{"formula": "MgCuO2", "sg": "P4/mmm", "xc": "r2SCAN+D3(BJ)", "remark": "doubtful: it includes the strain energy of another functional's geometry", "enthalpy of mixing ΔH_mix from the Fm-3m end members MgO and CuO [meV per atom]": -27.36}